Formula  Symmetry  Case  Theory  Result
Cu8Al  I4/mmm  (110) surface, 10.8 Å film  TM  work function 4.54 eV
ordered Mg0.25Hg0.5Zn0.25Te  No. 160  (11-20) face, t_film = 11.3 Å  DFT (PBEsol)  surface energy 0.23 J/m²
V-Pd compound V2Pd5  No. 15  (1 1 0) face, t_film = 8.7 Å  HISS  net magnetic moment 0.79 μB per atom
NbMo3S4Se4  No. 8  -  r2SCAN+D3(BJ)  calculated band gap 0.00 eV
Hf3S2SeTe3  -  neutral Se vacancy defect (Vac_{Se}) in a sheet, 36-atom supercell, referenced to the pure elements  SevenNet-0 (machine-learned potential)  formation energy 3.00 eV
PdZn5  Cmmm  (010) surface, 17.3 Å film  hybrid DFT (HSE06)  density of states within about 0.2 eV of the Fermi level 0.237 states/eV per atom
ruthenium nickel boride (Ru2NiB2)  No. 127  Ru-site Cu (Cu_{Ru}), substituted fraction x = 1/16  optB86b-vdW  density of states within about 0.4 eV of the Fermi level 0.643 states/eV per atom
Sc-Rh-Pd compound Sc2RhPd  No. 123  Pd-site Li (Li_{Pd}), substituted fraction x = 1/8  DFT (PBEsol)  density of states within about 0.4 eV of the Fermi level 0.617 states/eV per atom